Within r²SCAN+rVV10 with HSE06 band edges, S on Sn's site in 2H-SnS2 (P-3m1) (remark: further charges may be stable) is found to have a number of unpaired electrons in the +1 charge state of 1 and a number of unpaired electrons in the 0 charge state of 0.00.